Formula; Space group; Functional; Result
TiNbGa₆; P4/mmm, tetragonal; r2SCAN meta-GGA; "elastic stiffness C11 243 GPa; elastic stiffness C12 98.3 GPa; elastic stiffness C13 50.7 GPa; elastic stiffness C33 244 GPa; elastic stiffness C44 88.9 GPa; elastic stiffness C66 128 GPa"
Cu₈Ga₂Si; C2/m, monoclinic; r2SCAN meta-GGA; "mean net atomic charge of Cu from Bader analysis -0.05 e; mean net atomic charge of Ga from Bader analysis 0.20 e; mean net atomic charge of Si from Bader analysis 0.03 e"
PuTiO₅; C2/m, monoclinic; r2SCAN+U; theoretical energy gap 1.41 eV
Y₃Se₂S; Immm, orthorhombic; r2SCAN meta-GGA; "bare conduction-electron plasma energy E_p 5.24 eV; smallest principal Drude plasma energy ħω_p 3.54 eV; energy of the lowest-lying plasmon 2.79 eV; width of the transparent region above the plasmon frequency 0.00 eV; plasmonic quality factor −ε_1/ε_2 at 633 nm 1.8; absorptance averaged over the solar spectrum in the opaque limit 32 %"
Ca₃Ag₆In₅; Immm, orthorhombic; r2SCAN meta-GGA; "ħω_p 4.30 eV; RMS Fermi velocity 6.20 ×10⁵ m/s; product of electrical resistivity ρ and carrier mean free path λ 17.7 ×10⁻¹⁶ Ω m²; minimum unscreened plasma frequency 3.98 eV; largest principal value of ω_p 4.66 eV; ρ_0λ along the best axis 15.0 ×10⁻¹⁶ Ω m²"
Sc4Zn2Al5; P2/m; r2SCAN meta-GGA; "d_NN(Zn–Zn) 2.52 angstrom; Zn–Al nearest-neighbor distance 2.64 angstrom; d_NN(Al–Al) 2.72 angstrom; Sc–Zn nearest-neighbor distance 2.86 angstrom"
Na2HfTe3; C2/m; r2SCAN+rVV10; electron effective mass 0.85 mₑ
Hf₆RhSb₂; P-62m, hexagonal; r2SCAN meta-GGA; "ħω_p 3.50 eV; RMS Fermi velocity 4.42 ×10⁵ m/s; product of electrical resistivity ρ and carrier mean free path λ 18.0 ×10⁻¹⁶ Ω m²; minimum unscreened plasma frequency 1.83 eV; largest principal value of ω_p 5.48 eV; ρ_0λ along the best axis 7.57 ×10⁻¹⁶ Ω m²"
CrZrSe₃; R-3, rhombohedral; r2SCAN meta-GGA; "Cr–Se nearest-neighbor distance 2.57 angstrom; Zr–Se nearest-neighbor distance 2.68 angstrom"
KU(PO4)2; R-3; r2SCAN+U; formation energy per atom -2.82 eV/atom
Sr2CoReO6; R-3; r2SCAN+U; ρ 6.94 g/cc
Pd₅CuGa₆; Cmmm, orthorhombic; r2SCAN meta-GGA; formation energy per atom -0.47 eV/atom
ordered Mg₀.₅Cd₀.₅Te₀.₇₅Se₀.₂₅; C2, monoclinic; r2SCAN+rVV10; "shear modulus 13.8 GPa; Young's modulus 37.5 GPa; Poisson's ratio σ 0.35; ρ 4.75 g/cc; modulus of hydrostatic compression 43.0 GPa; universal anisotropy index A^U 1.0"
ScMn2; Fd-3m; r2SCAN meta-GGA; "logarithmic volume derivative of the magnetic moment 0.88; modulus of hydrostatic compression 62.6 GPa"
CoInSb; F-43m; r2SCAN meta-GGA; "mean net atomic charge of Co from Bader analysis -0.34 e; mean net atomic charge of In from Bader analysis 0.51 e; mean net atomic charge of Sb from Bader analysis -0.17 e"
ordered Cd₀.₂₅Zn₀.₇₅Se; Amm2, orthorhombic; r2SCAN+rVV10; "Bader volume averaged over Cd sites 20.9 Å³; Bader volume averaged over Zn sites 14.9 Å³; Bader volume averaged over Se sites 31.3 Å³"